## delta′-niobium mononitride, initial space group P63/mmc, form 2
MS2 results
remark: doubtful: it includes the strain energy of another functional's geometry
ΔE relative to P63/mmc (form 1): -187.7 meV/atom